Task: estimate the DFT (LDA) result for a sheet of HfZrSe4 in C2/m (3 layers).
Answer: electron affinity (EA) 5.46 eV

Q: What does HSE06@PBE give for a sheet of PbI<sub>2</sub> in P6<sub>3</sub>mc, hexagonal (4-layer slab)?
A: The electron affinity (EA) is 3.65 eV.